Simulation summary

With PBEsol, we obtain for Pb3SnTe3S [Cm] a mixing energy relative to Pb₃SnS₄ and Pb₃SnTe₄ in the R-3m structure of 22.48 meV atom⁻¹.